Al$_2$FeB$_2$ (P4/mbm) by r²SCAN -> electronic DOS in a window of about ±0.4 eV centered on the Fermi energy 0.322 states/eV per atom, electron spin polarization in an energy window around E$_F$ 4.19 %, highest spin moment of any atom 0.501 μB